Computed values

InSbSi2Te6 in R3, temperature: 300, doping: 20; scattering in proportion to the density of states in r²SCAN with spin-orbit coupling; thermoelectric power for 10²⁰ electrons/cm³ at 300 K assuming a relaxation time inversely proportional to the density of states: -93 uV/K; Seebeck coefficient α at 300 K for 10²⁰ cm⁻³ hole doping with relaxation time τ ∝ 1/DOS: 160 uV/K